DFT results

## HfGe2SiO8 (space group Pmm2)
PBE results
remark: doubtful
hole effective mass (harmonic mean over directions): 2.770 m_0

## ordered Hf0.25Zr0.75S2 (space group P-4m2)
PBE results
hole effective mass (harmonic mean over directions): 0.388 m_0

## ordered SrZr0.5Ti0.5O3 (space group Amm2), starting from the Amm2 structure
PBE results
remark: doubtful
hole effective mass (harmonic mean over directions): 1.431 m_0

## RbInSiO4 (space group P63)
LDA results
remark: doubtful
hole effective mass (harmonic mean over directions): 4.206 m_0

## MgCd3Zn3Se7 (space group R3m), +1.5% biaxial strain in the (0001) plane
PBEsol results
hole effective mass (harmonic mean over directions): 0.241 m_0
total energy per atom referenced to zero strain: 3.010 meV per atom
⟨σ∥⟩ (tension positive): 1.377 GPa

## LuScSi2O7 (space group C2), (100)-plane biaxial strain: +2.4%
r2SCAN results
hole effective mass (harmonic mean over directions): 3.120 m_0
total energy per atom referenced to zero strain: 9.995 meV per atom
⟨σ∥⟩ (tension positive): 5.579 GPa

## SnBiSbTe4, sheet
PBE results
hole effective mass (harmonic mean over directions): 0.458 m_0

## Ti2Si3C5 (space group R3m), lattice parameters set to Zr2Si3C5 values
PBE results
hole effective mass (harmonic mean over directions): 0.689 m_0

## lead titanium oxide (space group P4mm)
LDA results
hole effective mass (harmonic mean over directions): 0.439 m_0

## YSc2InN4 (space group P4mm)
PBE results
hole effective mass (harmonic mean over directions): 0.391 m_0
arithmetic mean of the Voigt and Reuss shear moduli: 110.7 GPa
modulus of elasticity (Hill average): 271.8 GPa
stiffness matrix element C11: 345.3 GPa
stiffness matrix element C12: 65.58 GPa

## Li2TaSbO6 (space group R3)
mBJ results
remark: doubtful
hole effective mass (harmonic mean over directions): 2.708 m_0

## AgNCO (space group R3m), lattice parameters set to NaNCO values
GLLB-SC results
hole effective mass (harmonic mean over directions): 1.095 m_0

## ordered PbZr0.5Ti0.5O3 (space group R3m), (0001)-plane biaxial strain: -0.5%
mBJ results
hole effective mass (harmonic mean over directions): 0.744 m_0

## InGaO3 (space group Cm), +2% strain applied along the [010] axis
PBE results
remark: doubtful
hole effective mass (harmonic mean over directions): 0.760 m_0

## Pb2BiTaO6 (space group Amm2)
rSCAN results
hole effective mass (harmonic mean over directions): 0.634 m_0

## ordered Al0.5Ga1.5O3 (space group R3), (0001)-plane biaxial strain: +1.5%
PBEsol results
hole effective mass (harmonic mean over directions): 1.579 m_0